Within PBE, InGa3As3Sb (Cm) (remark: doubtful: it includes the strain energy of another functional's geometry) is found to have a formation energy of -0.24 eV/atom.
Within PET-OMat-S (machine-learned potential), Cu substituting for Cd in CdZnSn2O6 (R3) (1 in 4) is found to have a substitution energy of 2.06 eV.
Within PBE, an Ir1 Ru1(110) slab (#123) (7.7 Å film) is found to have a surface energy of 3.05 J/m2.
a B2 N1 P1(11-20) slab (#160) (8.7 Å film) was studied in PBE, where its ionization potential equals 4.86 eV.